CH₃* on Cu(111), supercell area of 0.9 nm²
functional: r²SCAN+rVV10//rev-vdW-DF2
average chemisorption or physisorption energy per adsorbate at 8.9 per nm², negative if bound: -1.51 eV
average chemisorption or physisorption energy per adsorbate at 10.0 per nm², negative if bound: -1.43 eV